Calculated properties

According to CCSD(T)//ωB97X-D3(BJ), the gas-phase ion-pair formation e⁻ + SiMeBr → SiBr⁺ + CH3⁻ + e⁻ (remark: not checked against measurements) has a thermochemical threshold energy at 0 K of 10.28 eV. According to ωB97M-V//ωB97X-D3(BJ), the gas-phase dissociative ionization e⁻ + MoCpMe(CO)3 → MoCp(CO)3 + CH3⁺ + 2 e⁻ (remark: not checked against measurements) has a thermochemical threshold energy at 0 K of 11.67 eV.